First-principles data

Calculations on Pd6LaTe2(100) surface (I4mm, No. 107) (slab thickness = 4.1 Å) with r2SCAN meta-GGA yield a mean distance to the nearest neighbour of 2.683 Å, a distance between the film's outermost nuclei of 3.436 Å and a shortest distance between two atoms of 2.612 Å.

Calculations on the (100) surface of YNbSi (P4/nmm) (11.9 Å film) with r2SCAN meta-GGA yield a mean distance to the nearest neighbour of 2.762 Å, a distance between the film's outermost nuclei of 10.05 Å and a shortest distance between two atoms of 2.638 Å.